- Ag5Cu (Pmmm): LDA N(E) within ~0.2 eV of E_F 0.270 states/eV per atom
- CrMo2NbO6 (R3): r2SCAN+rVV10 (remark: doubtful) formation energy -2.13 eV/atom
- VLiCdO4 (Cmcm), at 5 GPa: PBEsol ε(0) 9.4
- NiSiO3 (R3c): PBEsol+SOC net magnetic moment μ 0.40 μ_B/atom
- Ni2CuSn (I4/mmm), +2% biaxial strain in the (001) plane, other dimensions held: PBEsol N(E) within ~0.2 eV of E_F 0.597 states/eV per atom, Fermi velocity averaged over the Fermi surface 4.998 10⁵ m/s, strain energy E_s 10.74 meV/atom, average in-plane stress (tensile positive) 6.266 GPa
- MgIn2 (R32): vdW-DF-cx formation energy -0.05 eV/atom
- Zr2CaBaO6 (Imm2): r2SCAN formation energy -3.55 eV/atom
- Hg5SeTe4 (I-4): Stillinger-Weber (force field) single-crystal elastic constant C44 18.39 GPa, Voigt-Reuss-Hill Poisson ratio ν_VRH 0.346, polycrystalline longitudinal sound velocity 2.808 km/s, polycrystalline shear wave velocity 1.363 km/s, Θ_D (elastic) 142.9 K
- Ga2Ni2LaMg (C2/m): LDA computed energy gap 0.00 eV
- Ba3SSe2 (Immm): G0W0+BSE refractive index n at 589 nm with electron-hole interaction 2.352
- Cd3N2 (P63/mmc): PBEsol minimum optical phonon frequency ω_min at the Γ point (imaginary modes negative) 40.06 cm^-1
- MoHfN (P4/nmm): HSE06 N(E) within ~0.2 eV of E_F 0.277 states/eV per atom, Voigt–Reuss–Hill shear modulus 169.5 GPa, Hill-averaged Young's modulus 422.0 GPa, single-crystal elastic constant C11 542.4 GPa, single-crystal elastic constant C12 138.6 GPa, single-crystal elastic constant C13 156.0 GPa